Calculated properties

MoRu (space group P-3m1, #164) by vdW-DF-cx => ΔE_f 0.12 eV atom⁻¹